Crystal & Space group & System & Functional & Remark & Net spin moment of the cell [μB] & Largest spin moment on one atom [μB] \\
\hline
CdNa$_{4}$As$_{2}$ & R-3m & neutral Na vacancy (VNa) (9-fold site), 28-atom cell & WC & doubtful & 0.256 & 0.058 \\